Simulation summary

Compound & Symmetry & Method & Real part of the dielectric function at 633 nm & Imaginary dielectric function ε_2(633 nm) \\
\hline
ZrTiTe4 & P2/m & r2SCAN+rVV10 & 2.0 & 7.2 \\